Simulation summary

Q: What does GAM give for a neutral Pu vacancy in PuPt (Cmcm) (24-atom cell, Pt-rich) (remark: doubtful: it includes the strain energy of another functional's geometry)?
A: The formation enthalpy is 1.65 eV.

Task: estimate the SevenNet-0 (machine-learned potential) result for a neutral Tl-on-Ba antisite in Ba2TlPCl2 (P-6m2) (24-atom cell, from the pure elements).
Answer: formation enthalpy 2.27 eV

Task: estimate the MACE-MPA-0 (machine-learned potential) result for the neutral La self-interstitial in La3Rh4Ga2 intermetallic (C2/m) (27-atom cell, from the pure elements).
Answer: formation enthalpy 1.75 eV

Q: What does HSE06 give for the neutral Y self-interstitial in Y3Sb (yttrium antimonide) (P1) (32-atom cell, Y-rich) (remark: doubtful: it includes the strain energy of another functional's geometry)?
A: The formation enthalpy is 2.64 eV.

Q: What does HSE06 give for a neutral Cu interstitial in Co2AgCu2Al5 (Cm) (30-atom cell, from the pure elements) (remark: doubtful: it includes the strain energy of another functional's geometry)?
A: The formation enthalpy is -0.03 eV.

Q: What does HSE06 give for a neutral Ca vacancy in Ca2Ni3AgSb4 (P-4m2) (30-atom cell, from the pure elements) (remark: doubtful: it includes the strain energy of another functional's geometry)?
A: The formation enthalpy is 3.31 eV.

Q: What does SevenNet-l3i5 (machine-learned potential) give for a neutral B vacancy in IrB (iridium boride) (P6_3/mmc) (32-atom cell, Ir-rich) (remark: doubtful: it relaxed to a cell whose proportions differ from the given one's by over 8%)?
A: The formation enthalpy is -0.88 eV.

Q: What does TM give for a neutral O vacancy (next to 1 Ge, 1 Hf and 1 Si) in HfGeSi2O8 (Immm) (36-atom cell, from the pure elements) (remark: doubtful: it includes the strain energy of another functional's geometry)?
A: The formation enthalpy is 4.39 eV.

Q: What does PBEsol give for a neutral Nb vacancy (site 2 of 3) in SrNb7O9 (strontium niobium oxide) (P4/mmm) (34-atom cell, from the pure elements)?
A: The formation enthalpy is 3.10 eV.

Task: estimate the MS-PBEl result for the neutral In self-interstitial in SrMg6In6 intermetallic (C2/m) (26-atom cell, from the pure elements) (remark: doubtful: it includes the strain energy of another functional's geometry).
Answer: formation enthalpy 0.84 eV

Q: What does OFR2 give for neutral Al on the Ru site (next to 8 Al, 3 Ni and 3 Ru) in Ru2CoNi3Al6 intermetallic (P3m1) (48-atom cell, from the pure elements) (remark: doubtful: it includes the strain energy of another functional's geometry)?
A: The formation enthalpy is 0.89 eV.

Task: estimate the HSE06 result for a neutral P vacancy (next to 2 Al and 2 In) in In3Al3P2Sb4 (P1) (24-atom cell, from the pure elements) (remark: doubtful: it includes the strain energy of another functional's geometry).
Answer: formation enthalpy 3.09 eV

Q: What does PBEsol give for a neutral Pd vacancy (site 1 of 3) in Ca4RhPd3 intermetallic (P4/mmm) (32-atom cell, from the pure elements)?
A: The formation enthalpy is 0.83 eV.

Task: estimate the MACE-MPA-0 (machine-learned potential) result for a neutral In vacancy in Mn2FeInN (manganese iron indium nitride) (P4/mmm) (30-atom cell, from the pure elements).
Answer: formation enthalpy 1.71 eV

Task: estimate the optB88-vdW result for neutral Zn on the La site (site 1 of 2) in La3ZnO6 (lanthanum zinc oxide) (Cmc2_1) (40-atom cell, from the pure elements) (remark: doubtful: it includes the strain energy of another functional's geometry).
Answer: formation enthalpy 8.53 eV

Task: estimate the MS0 result for a neutral In vacancy (site 5 of 6) in In2PSb (Pm) (24-atom cell, from the pure elements) (remark: doubtful: it includes the strain energy of another functional's geometry).
Answer: formation enthalpy 3.00 eV

Q: What does SevenNet-l3i5 (machine-learned potential) give for a neutral Se vacancy in Hf6FeSe2 (P31m) (27-atom cell, from the pure elements)?
A: The formation enthalpy is 3.02 eV.

Task: estimate the BEEF-vdW result for the neutral Co self-interstitial in Ti5Co2 intermetallic (C2/c) (28-atom cell, Co-rich) (remark: doubtful: it includes the strain energy of another functional's geometry).
Answer: formation enthalpy 0.14 eV

Task: estimate the r²SCAN result for a neutral Mn vacancy (next to 2 Mn and 6 Sb) in Mn4SnSb3 (manganese tin antimonide) (P-6m2) (32-atom cell, from the pure elements) (remark: doubtful).
Answer: formation enthalpy 0.97 eV

Q: What does r²SCAN+D3(BJ) give for a neutral S vacancy (site 2 of 4) in Hf3VS8 (hafnium vanadium sulfide) (P2/m) (24-atom cell, from the pure elements) (remark: doubtful)?
A: The formation enthalpy is 4.09 eV.

Q: What does PET-OMat-S (machine-learned potential) give for neutral Cd on the Sb site in La2Cd2PSbO2 (P4mm) (32-atom cell, from the pure elements)?
A: The formation enthalpy is 1.39 eV.

Q: What does r²SCAN give for a neutral O vacancy in CsO4Br (I4_1/amd) (24-atom cell, from the pure elements)?
A: The formation enthalpy is -0.52 eV.

Task: estimate the HSE06 result for a neutral Cs vacancy in CsLaTe2 (cesium lanthanum telluride) (R-3m) (28-atom cell, from the pure elements) (remark: doubtful: it includes the strain energy of another functional's geometry).
Answer: formation enthalpy 3.23 eV

Q: What does SevenNet-l3i5 (machine-learned potential) give for the neutral P self-interstitial in RhPO5 (C2/c) (28-atom cell, from the pure elements)?
A: The formation enthalpy is -4.52 eV.